First-principles data

Crystal & Symmetry & Case & Functional & Result \\
\hline
γ-TiCu & P4/nmm & +2% biaxial strain in the (001) plane & EAM (force field) & energy relative to the unstrained cell 2.658 meV/atom; mean in-plane stress, positive in tension 1.387 GPa \\
PbBa3Se4 & Pm-3m, no. 221 & - & DFT-PBE & electron effective mass 0.20 m_e \\